Simulation summary

Task: estimate the MEAM (force field) result for Pd₇Al (I4/mmm, #139) (-0.8% biaxial strain in the (001) plane).
Answer: volume 14 Å³ per atom